DFT results

Crystal, System, Functional, Remark, Thermochemical threshold energy at 0 K [eV]
gas-phase dissociative ionization e⁻ + Ir(iPr-amd)(CO)2 → Ir(CO)2 + iPr-amd⁺ (rearranged) + 2 e⁻, "iPr-amd: N,N'-diisopropylacetamidinato", r²SCAN-D4//ωB97X-D3(BJ), not checked against measurements, 10.21